Simulation summary

Nb8Fe2PdSb4 (#121) by r2SCAN meta-GGA → principal EFG component Vzz at the Pd site -0.29 ×10²¹ V/m², asymmetry parameter η of the Pd EFG tensor 0.00, absolute value of eQV_zz/h at the palladium nucleus 4.59 MHz, highest ν_NQR(Pd) 1.38 MHz, principal EFG component Vzz at the Sb site 4.93 ×10²¹ V/m², asymmetry parameter η of the Sb EFG tensor 0.19
Au2Zn2Sb (I4/mmm) by r2SCAN meta-GGA → interband imaginary permittivity ε″ at 3 eV 14, interband imaginary permittivity ε″ at 5 eV 5.0
Au8Sn2Ge (#12) by r2SCAN meta-GGA → average Bader volume per Au atom 21.3 Å³, average Bader volume per Sn atom 20.0 Å³, average Bader volume per Ge atom 15.6 Å³
SrPdAgZn (R3m) by r2SCAN meta-GGA → absolute value of eQV_zz/h at the palladium nucleus 105 MHz, highest ν_NQR(Pd) 31.4 MHz, principal EFG component Vzz at the Ag site 10.4 ×10²¹ V/m², asymmetry parameter η of the Ag EFG tensor 0.00, principal EFG component Vzz at the Zn site 7.03 ×10²¹ V/m², asymmetry parameter η of the Zn EFG tensor 0.00